Calculated properties

| compound | system | theory | remark | nearest-neighbour distance d_NN of As (neighbour: Sn), charge +1 [Å] | magnitude of the As displacement from its lattice site for defect charge +1 [Å] | nearest-neighbour distance d_NN of As (neighbour: Sn), charge 0 [Å] | magnitude of the As displacement from its lattice site for defect charge 0 [Å] | nearest-neighbour distance d_NN of As (neighbour: Sn), charge -1 [Å] | magnitude of the As displacement from its lattice site for defect charge -1 [Å] |
|---|---|---|---|---|---|---|---|---|---|
| tetragonal stannous oxide | As-on-O substitution | DD-RSH-CAM | this charge state isn't settled | 2.58 | 0.22 | 2.58 | 0.20 | 2.59 | 0.09 |